Simulation summary

At the LAK + Landauer transport level, N at the Σ11 [1-10] symmetric tilt grain boundary with (113) boundary plane in fcc Cu (solute in interstitial positions, 3.14 per nm² of boundary area) (remark: the same calculation in r2SCAN missed its lab check on pure metals' clean boundaries; may not be converged) shows an increase in resistance-area product over the clean boundary of 0.384 fΩ m², a RA product of 0.451 fΩ m², an average reflection probability R of 33.8 % and a Landauer conductance divided by cross-sectional area of 0.7491 ×10¹⁵ S/m². At the r2SCAN + Landauer transport level, Mg-decorated Σ3 (112)[1-10] coherent twin boundary of bcc Mo (taking the place of molybdenum atoms, 2.74 solute atoms per square nanometre) (remark: this method missed its lab check on pure metals' clean boundaries; the solute hardly binds there; the solute's site lies off the boundary plane; may not be converged) shows an increase in resistance-area product over the clean boundary of 0.172 fΩ m², a RA product of 0.832 fΩ m², an average reflection probability R of 50.0 % and a Landauer conductance divided by cross-sectional area of 0.6001 ×10¹⁵ S/m². According to LAK + Landauer transport, interstitial O at the (10 -6 -4 1)/(8 -6 -2 -9) asymmetric grain boundary (70°) of hcp Ru (site no. 26 of 137 in order of increasing energy from a machine-learning potential, 0.99 solutes per nm²) (remark: the same calculation in r2SCAN missed its lab check on pure metals' clean boundaries) has an increase in resistance-area product over the clean boundary of 0.111 fΩ m², a RA product of 0.876 fΩ m², an average electron reflection coefficient, incident from the (10 -6 -4 1) grain of 55.4 %, an average electron reflection coefficient, incident from the (8 -6 -2 -9) grain of 60.7 % and a Landauer conductance divided by cross-sectional area of 0.6626 ×10¹⁵ S/m². According to LAK + Landauer transport, asymmetric CSL boundary of fcc Rh with an O interstitial, Σ75, 52.2°, (3 -4 0)/(2 -11 10) (site no. 52 of 164 in order of increasing energy from a machine-learning potential, 0.92 solutes per nm²) (remark: the same calculation in r2SCAN missed its lab check on pure metals' clean boundaries; the solute changed the boundary's structure) has an increase in resistance-area product over the clean boundary of 0.005 fΩ m², a RA product of 0.408 fΩ m², an average electron reflection coefficient, incident from the (3 -4 0) grain of 49.1 %, an average electron reflection coefficient, incident from the (2 -11 10) grain of 48.6 % and a Landauer conductance divided by cross-sectional area of 1.198 ×10¹⁵ S/m².